Computed values

At the HSE06 level, PbCd2S3 [#31] shows a theoretical VBM–CBM gap of 2.10 eV.
At the r2SCANh level, LiTlZn14S16 [P3m1] shows a theoretical VBM–CBM gap of 1.98 eV.
At the HSE06 level, HfZr3TiTcSe12 [#1] shows a theoretical VBM–CBM gap of 0.68 eV.
According to B3LYP, Rh16(BSO2)(BO3)15 [#1] has a theoretical VBM–CBM gap of 2.50 eV.
At the HSE06 level, Ag2ZnSiS4 [I-4] shows a theoretical VBM–CBM gap of 2.88 eV. Experiment gives Ag2ZnSiS4 (Pc) an optical gap of 3.28 eV.
According to G0W0 with spin-orbit coupling, Li6AcSb3 [R-3m] has a theoretical VBM–CBM gap of 0.81 eV.
At the HSE06 level, Ca4Be3(SeO4)F12 [#1] shows a theoretical VBM–CBM gap of 7.47 eV.
According to HSE06, Li2MgO2 [Ibca] has a theoretical VBM–CBM gap of 5.60 eV.
According to HSE06, ErCuZn2O4 [#164] (remark: 4f levels left out) has a theoretical VBM–CBM gap of 2.87 eV.
At the HSE06 level, BeGa2O4 [Cc] shows a theoretical VBM–CBM gap of 4.94 eV.
According to HSE06, Al2GeSe4 [#164] has a theoretical VBM–CBM gap of 1.71 eV.
According to r2SCAN+rVV10, Y2ScO3(OH)Se [#166] has a theoretical VBM–CBM gap of 2.42 eV.
At the G0W0 with spin-orbit coupling level, Ag2HfI2Cl4 [#13] shows a theoretical VBM–CBM gap of 3.03 eV.
At the r2SCAN+rVV10 level, Mg2Sn7Te10 [#123] shows a theoretical VBM–CBM gap of 0.00 eV.
According to HSE06, Cs5YBi4Te10 [#12] has a theoretical VBM–CBM gap of 1.87 eV.
According to r2SCAN, Na3LiCd4Al4P8 [P1] has a theoretical VBM–CBM gap of 1.87 eV.